Simulation summary

- Zn2CuTeO6 (space group P2_1/c, monoclinic): r2SCAN+U mean atoms-in-molecules (AIM) basin volume for Cu 10.0 Å^3, mean atoms-in-molecules (AIM) basin volume for Zn 9.2 Å^3, mean atoms-in-molecules (AIM) basin volume for Te 8.4 Å^3, mean atoms-in-molecules (AIM) basin volume for O 11.7 Å^3